First-principles data

NaOH in R3m / r²SCAN, for one domain at 0 K / size of the longitudinal piezoelectric coefficient d along c: 33.8 pC/N
CaZrO3 in R3c / r²SCAN, for one domain at 0 K / size of the longitudinal piezoelectric coefficient d along c: 11.9 pC/N
NbTaBaO6 in Pc / r²SCAN, for one domain at 0 K / size of the longitudinal piezoelectric coefficient d along c: 4.3 pC/N
LiCs2SbS4 in I-42m / r²SCAN+rVV10, for one domain at 0 K / size of the longitudinal piezoelectric coefficient d along c: 0.0 pC/N
Ca3GaN3 in Imm2 / r²SCAN, for one domain at 0 K / size of the longitudinal piezoelectric coefficient d along c: 1.8 pC/N
MgNa2GeS4 in Pc / r²SCAN+rVV10, for one domain at 0 K / size of the longitudinal piezoelectric coefficient d along c: 34.8 pC/N
MgCO3 in R32 / r²SCAN, for one domain at 0 K / size of the longitudinal piezoelectric coefficient d along c: 0.0 pC/N
CoSrNaH6 in F-43m / r²SCAN, for one domain at 0 K / size of the longitudinal piezoelectric coefficient d along c: 0.0 pC/N
BaHSBr in P63mc / r²SCAN+rVV10, for one domain at 0 K / size of the longitudinal piezoelectric coefficient d along c: 4.9 pC/N
Sr2Ge2TeO9 in I222 / PBEsol, for one domain at 0 K / size of the longitudinal piezoelectric coefficient d along c: 0.0 pC/N
Na5AsS4F2 in Amm2 / r²SCAN, for one domain at 0 K / size of the longitudinal piezoelectric coefficient d along c: 9.1 pC/N
Na4Mg5Se5Cl4 in I4/mmm / a symmetry test for piezoelectricity / size of the longitudinal piezoelectric coefficient d along c: 0.0 pC/N / largest coupling of a longitudinal thickness vibration: 0.0 % / largest longitudinal piezoelectric strain coefficient: 0.0 pC/N / largest longitudinal piezoelectric stress coefficient: 0.00 C/m² / largest transverse coefficient e31,f of a clamped film: 0.00 C/m² / largest longitudinal piezoelectric voltage coefficient: 0 mV m/N